DFT results

Compound, Symmetry, Case, Method, Remark, Result
amorphous InGaZnO4 with 6.9 OH per nm², -, "surface Zn atom (bonded to 4 O, and to O of the adsorbate; 2.4 Å below the adsorbate-free surface's top heavy atom) beside the adsorbed product of the step O-AlCl2* + H2O → O-AlCl(OH)* + HCl (earlier: AlCl3 monomer binds at O-H and loses Cl as HCl), coverage 0.86 per nm²", HSE06 ΔSCF on r2SCAN+rVV10 geometries, "its lab check passed, but had no case like this; one small patch, and a learned potential made the glass; the surface is metastable, as it has a lower form; the product may have lower forms", Zn 2p3/2 chemical shift referenced to the substrate's own Zn 2p3/2 line -0.12 eV
alpha-quartz silicon dioxide, P3221, "interstitial chromium diffusion, path: the lowest for long-range travel along one line, charge 0", r2SCAN meta-GGA, a rival form or path lies close; the supercell may bias an open shell's anisotropy; not checked against measurements, "diffusion barrier at -1.5% volume change under isotropic (hydrostatic) strain 0.878 eV; diffusion barrier at +1.5% volume change under isotropic (hydrostatic) strain 0.959 eV; migration energy at -2% biaxial strain in the (001) plane 0.968 eV; migration energy at +2% biaxial strain in the (001) plane 0.882 eV; migration energy at -1% strain under uniaxial stress along [100], most favorable orientation 0.924 eV; migration energy at +1% strain under uniaxial stress along [100], most favorable orientation 0.920 eV"
bare monoclinic HfO2(-111), -, "recoil ejection of O from the surface, kick 25° from the outward normal at a random open azimuth to the O atom, which has 2 O-Hf bonds to the surface and is outermost, 1.31 nm² cell at 0 K", r2SCAN meta-GGA, not checked against measurements, vertical dissociation energy for removing a neutral oxygen atom at fixed geometry 9.85 eV
ruthenium metal (Ru), P63/mmc, "migration of a substitutional Ta impurity atom into a neighboring V_Ru, 2.64 Å hop along (0.33, 0.67, 0.5) in fractional coordinates", RPBE, not checked against measurements, migration barrier 1.11 eV
reaction Mo(N(CH3)2)4* + O* → Mo(CH3NCH2)(N(CH3)2)3* + OH* on Mo(110), -, -, r2SCAN+rVV10//rev-vdW-DF2, the same calculation in rev-vdW-DF2 missed its lab check, activation energy relative to the separately adsorbed reactants 1.31 eV